crystal; system; functional; remark; result
gaseous C6H5Cl; name: chlorobenzene; binary-encounter-Bethe (BEB) theory on Hartree-Fock orbitals with an ωB97M-V threshold; -; σ_max (total electron-impact ionization) 15.1 Å²
bare Ru(0001); "reaction EtSH → SEt* + H* (by S-H scission; EtSH = ethanethiol), 1.01 nm² cell, gas at 10 Pa"; transition-state theory on rev-vdW-DF2//r²SCAN+rVV10; "this method missed its lab check on sticking probabilities; with estimated vibrations"; "log10 of the site-normalised net rate (s⁻¹) at 150 °C, parallel reactions not considered 4.5; log10 of the site-normalised net rate (s⁻¹) at 250 °C, parallel reactions not considered 4.5; log10 of the site-normalised net rate (s⁻¹) at 350 °C, parallel reactions not considered 4.4; log10 of the site-normalised net rate (s⁻¹) at 450 °C, parallel reactions not considered 4.4"
amorphous Al2SiO5; reaction Si-O + H2O → Si-OH + H-O of one molecule with one Si-O bond, at one 1.61 Å bond picked as typical, with the attacked Si bonded to 4 O, and the leaving O to 2 Si at an angle of 144° to the bond; r²SCAN on r²SCAN+rVV10 geometries; "barely checked against measurements; a learned potential made the glass; other bonds change too; probably about 0.2 eV too low, to judge by coupled cluster on molecules; the search is unsure in glasses with a metal; the highest of 2 saddles; a higher saddle may lie on the way"; energy of the activated complex relative to the free gas and the bare glass 1.44 eV
a free-standing (-111) film of 5 cation layers cut from monoclinic (P21/c) ZrO2; at +3% biaxial strain, bare; r²SCAN+rVV10; not checked against measurements; "in-plane normal stress of the equally strained bulk along the 6.96 Å lattice vector (positive in tension) 8.79 GPa; in-plane σ_bulk perpendicular to the 6.96 Å cell edge at the same strain (σ > 0 in tension) 10.78 GPa; unsigned in-plane shear stress of the strain-matched bulk in the direction of the 6.96 Å cell edge 1.41 GPa; in-plane surface stress τ in the direction of the 6.96 Å cell vector (positive in tension) 4.20 N/m; diagonal component of the surface stress tensor perpendicular to the 6.96 Å lattice vector (tension taken as positive) 2.11 N/m; shear surface stress along the 6.96 Å cell edge (absolute value) 0.08 N/m"
amorphous InGaZnO4; "In atom (bonded to 5 O; to 6 O without the defect; 2.38 Å from the defect) at an O vacancy (charge 0; the missing O was bonded to 1 In, 1 Ga and 2 Zn; nearest metals Ga at 1.7 Å, Zn at 1.8 Å, Zn at 2.3 Å, In at 2.4 Å and Zn at 3.2 Å)"; r²SCAN; "such values missed their lab check, which had only other elements; a learned potential made the glass"; "quadrupole coupling constant C_Q of ¹¹⁵In -287 MHz; quadrupole asymmetry parameter η 0.11"
one indium atom on free-standing monolayer 1H-TaS₂ with one tantalum vacancy; where it lands; rev-vdW-DF2; -; "QB(In) 0.70 e; Hirshfeld moment on In 0.00 μB; spin moment of the whole cell (N↑ − N↓) 0 μB; shortest In–S distance d_min 2.61 Å"
gaseous GaMe2(iPr); name: isopropyldimethylgallium; ωB97M-V without VV10//ωB97X-D3(BJ); not checked against measurements; static electronic polarizability (αxx + αyy + αzz)/3 13.9 Å^3
FeSi₂ in the amorphous state; melt-quenched, begun with parallel moments; LDA on PBEsol geometries; a learned potential made the glass; "mean size of an atom's magnetic moment 0.00 μB; largest size of an atom's magnetic moment 0.18 μB"
hydroxylated bixbyite In₂O₃(111) surface with a bridging OH density of 3.4 nm⁻²; reaction O-H* + InCp → O-In* + CpH (first ligand exchange), 1.78 nm² cell; transition-state theory on RPBE//r²SCAN+rVV10; "r2SCAN+rVV10 missed its lab check on barriers; a higher saddle may lie on the way; a lower path may exist"; "log rate (base 10, s⁻¹ per free site) with the gas at 1 Torr as the initial state, at 300 °C -5.3; log rate (base 10, s⁻¹ per free site) with the gas at 1 Torr as the initial state, at 400 °C -4.2; common logarithm of the rate constant in s⁻¹ for the adsorbed reactant to cross the barrier at 100 °C -3.6; common logarithm of the rate constant in s⁻¹ for the adsorbed reactant to cross the barrier at 200 °C -0.1; common logarithm of the rate constant in s⁻¹ for the adsorbed reactant to cross the barrier at 300 °C 2.3; common logarithm of the rate constant in s⁻¹ for the adsorbed reactant to cross the barrier at 400 °C 3.9"
clean m-HfO₂(1̄11); ligand transfer O* + CF4 → O-CF3* + F*, which hands F to a top Hf atom (originally bonded to 6 O), 1.31 nm² cell; rev-vdW-DF2//r²SCAN+rVV10; not checked against measurements; "E_ads before reaction (negative = bound) -0.25 eV; reaction energy referenced to the separated reactants -1.89 eV"
monolayer MoS₂ with 5.7 × 10¹⁴ cm⁻² of its sulfur atoms replaced by oxygen; removal of one surface atom as SO2(g), 1.40 nm² cell; rev-vdW-DF2//r²SCAN+rVV10; "not checked against measurements; an upper bound"; energy cost of removal at the easiest site found, with any ligands abstracted from the surface 8.60 eV
gaseous BCl2(StBu); name: (tert-butanethiolato)dichloroborane; ωB97M-V//ωB97X-D3(BJ); -; E(cation//cation) − E(cation//neutral) -0.44 eV
organosilicate glass (SiCOH) with CH3/Si = 2/3 (Si₂₇C₁₈O₄₅H₅₄ model); reaction Si-O + H2S → Si-SH + H-O of one molecule with one Si-O bond, at one 1.64 Å bond picked for a low product, with the attacked Si bonded to 3 O and 1 C, and the leaving O to 2 Si at an angle of 134° to the bond; r²SCAN+rVV10; "barely checked against measurements; the glass is a bond-switching model; probably about 0.2 eV too low, to judge by coupled cluster on molecules; includes a lasting rearrangement of the glass"; energy of the activated complex relative to the free gas and the bare glass 1.87 eV
β-Si3N4(0001) with 6.0 F and 6.0 NH per nm², after replacing 1.3 N per nm² by 3 F each; reaction N(surface) + 3/2 F2(g) → 3 F(surface) + 1/2 N2(g), 1.50 nm² cell; rev-vdW-DF2//r²SCAN+rVV10; "not checked against measurements; a rebuilt layer, which a real surface needn't reach"; mean ΔE_rxn from zero up to this coverage -9.35 eV
corundum (Al₂O₃); (Cl_O + V_Al) complex, charge -1, spin 1/2, about C1 symmetry, nucleus: Al with 6 O at 1.85 to 1.97 Å, 4.0 Å from the atom with the most spin; HSE; -; "²⁷Al quadrupolar coupling constant 2.22 MHz; η 0.74; N↑ − N↓ in the atom's Voronoi cell 0.005 electrons; l = 0 projected spin population in the atom's PAW sphere 0.001 electrons; net p-electron spin within the atom's projector augmented-wave sphere 0.002 electrons; d contribution to the site's PAW-sphere spin magnetisation 0.002 electrons"
amorphous mixed oxide of indium, gallium and zinc in the atomic proportions 1:2:1; "O atom (bonded to 2 In and 2 Ga; 2.92 Å from the defect) at an O vacancy holding one H (charge -1; as H on metal; the missing O was bonded to 3 Ga; nearest metals Ga at 1.4 Å, Zn at 2.0 Å, Ga at 2.3 Å, Zn at 3.0 Å and Ga at 3.2 Å)"; r²SCAN; "such values missed their lab check; a learned potential made the glass; metals trap two of the electrons, and in HSE06 such forms are almost never as stable as charge +1"; "oxygen-17 quadrupolar coupling C_Q 2.30 MHz; quadrupole asymmetry parameter η 0.52"